Computed values

Calculations on Ga3InSb4 at −1.2% strain with golden rule on k·p from HSE with spin-orbit coupling, exact exchange interpolated by composition yield a B_rad of 0.962 10⁻¹⁰ cm³/s.

With VASP (HSE06, coarse mesh), we obtain for GaIn3As3Sb at −2% strain a B_rad of 0.396 10⁻¹⁰ cm³/s, a log10 of the direct hole Auger coefficient C_p of -26.05 cm⁶/s and an energy of the lowest X or L valley above the Γ valley of 0.477 eV.

With VASP (mBJ), we obtain for GaInAs2 at −1.2% strain a B_rad of 0.671 10⁻¹⁰ cm³/s, a log10(direct Auger coefficient C_n) of -29.72 cm⁶/s and an energy of the lowest X or L valley above the Γ valley of 0.485 eV.

With VASP (mBJ), we obtain for GaIn3Sb4 (strain: −2%) a B_rad of 0.451 10⁻¹⁰ cm³/s, a log10 of the direct hole Auger coefficient C_p of -25.97 cm⁶/s and an energy of the lowest X or L valley above the Γ valley of 0.225 eV.

Calculations on In2PSb (strain: −2%) with golden rule on k·p from HSE with spin-orbit coupling, exact exchange interpolated by composition yield a B_rad of 0.410 10⁻¹⁰ cm³/s.

With VASP (HSE06, coarse mesh), we obtain for Ga3InAs4 (strain: −2%) a B_rad of 1.38 10⁻¹⁰ cm³/s, a log10 of the direct hole Auger coefficient C_p of -28.84 cm⁶/s and an energy of the lowest X or L valley above the Γ valley of 0.404 eV.

Calculations on GaIn3As4 (strain: −1.5%) with golden rule on k·p from HSE with spin-orbit coupling, exact exchange interpolated by composition yield a B_rad of 0.812 10⁻¹⁰ cm³/s.

Calculations on In2AsP (strain: +2%) with VASP (mBJ) yield a B_rad of 0.422 10⁻¹⁰ cm³/s, a log10(direct Auger coefficient C_n) of -29.79 cm⁶/s and an energy of the lowest X or L valley above the Γ valley of 0.876 eV.

With VASP (mBJ), we obtain for InAs (strain: −2%) a B_rad of 0.407 10⁻¹⁰ cm³/s, a log10(direct Auger coefficient C_n) of -27.80 cm⁶/s and an energy of the lowest X or L valley above the Γ valley of 0.951 eV.

Calculations on GaIn3As2P2 (strain: −1.2%) with VASP (mBJ) yield a B_rad of 0.423 10⁻¹⁰ cm³/s, a log10(direct Auger coefficient C_n) of -29.57 cm⁶/s and an energy of the lowest X or L valley above the Γ valley of 0.321 eV.